SrCa2ZnO4 [Cmcm] was studied in r2SCAN, where its mean net atomic charge of Sr from Bader analysis equals 1.58 e, its mean net atomic charge of Ca from Bader analysis equals 1.53 e, its mean net atomic charge of Zn from Bader analysis equals 1.15 e and its mean net atomic charge of O from Bader analysis equals -1.45 e.

Ag2RhF8 [C2/m] was studied in r2SCAN, where its dE_g/dP equals 50.4 meV/GPa, its calculated volumetric deformation potential of the energy gap equals -1.55 eV, its calculated direct band gap deformation potential ∂Eg,dir/∂ln V equals -1.82 eV, its volume dependence of the magnetic moment, ∂ln m/∂ln V equals -0.07 and its bulk modulus B equals 30.8 GPa.

Within r2SCAN+rVV10, C6H3ClN2O5 [P21] is found to have a calculated direct gap Eg^dir of 1.90 eV.

orthorhombic La6ZnIn5 [Cmmm, orthorhombic] was studied in r2SCAN, where its La 5d orbital occupancy per atom equals 2.2, its occupied La 5d band center relative to the Fermi level equals -1.65 eV, its La 4f orbital occupancy per atom equals 0.1, its occupied La 4f band center relative to the Fermi level equals -0.92 eV, its Zn 3d orbital occupancy per atom equals 10 and its occupied Zn 3d band center relative to the Fermi level equals -7.10 eV.

monoclinic Mg2Ge2As3P [C2, monoclinic] was studied in r2SCAN shifted to the HSE06 gap, where its calculated E_onset − Eg equals 0.20 eV, its direct-transition absorption onset at α = 10 × 10⁴ cm⁻¹ equals 2.44 eV, its direct absorption coefficient at 589 nm equals 2.4 per μm and its theoretical maximum power conversion efficiency of a 0.5 μm thick solar cell from direct absorption equals 22.5 %.

Within r2SCAN+rVV10, monoclinic Cs2Bi2US6 [C2/m, monoclinic] is found to have a conduction-band effective mass of 21.00 m₀.

tetragonal Sr2Au4Zn3Sn [P-4m2, tetragonal] was studied in r2SCAN, where its average Bader volume of Sr equals 19.3 Å3, its average Bader volume of Au equals 27.8 Å3, its average Bader volume of Zn equals 15.9 Å3 and its average Bader volume of Sn equals 23.6 Å3.

Within r2SCAN, tetragonal Ca2IrAu [P4/mmm, tetragonal] is found to have a plasma frequency of 4.54 eV, a r.m.s. Fermi speed of 8.23 ×10⁵ m/s, an interconnect figure of merit ρλ of 20.6 ×10⁻¹⁶ Ω m², a smallest intraband plasma frequency of 4.50 eV, a plasma frequency along the direction where it is highest of 4.56 eV and a resistivity scaling figure of merit ρλ for the best axis of 20.0 ×10⁻¹⁶ Ω m².